fluorinated monoclinic ZrO2(-111), with 18.0 F per nm², top Zr atom (originally bonded to 6 F; already out on the surface, 6.4 Å from its lattice site) carrying 1 py (py = pyridine), in a rebuilt form of the surface, 1.33 nm² cell by r2SCAN+rVV10 (remark: includes a rearrangement of the surface; the surface has many rebuilt forms, and lower ones may exist; the surface is metastable, as it has a lower form) => Bader charge of the Zr atom 2.81 e, combined Bader charge of the ligands 0.18 e, outward relaxation of the Zr atom -0.38 Å, minimum bond length of the Zr atom to the surface 2.09 Å, number of unbroken bonds between the Zr atom and the surface 3